## InGaZnO₄ quenched into the amorphous state at 270 K ps⁻¹, O atom (bonded to 2 Ga and 1 Zn; 3.07 Å from the defect) at interstitial H (charge +1; as a hydroxyl; nearest metals Ga at 2.4 Å, Zn at 2.5 Å, Zn at 2.6 Å, In at 2.9 Å and Zn at 2.9 Å)
HSE06 on r²SCAN geometries results
remark: such values missed their lab check; a learned potential made the glass; includes a lasting rearrangement of the glass
¹⁷O quadrupole coupling constant (C_Q): 5.78 MHz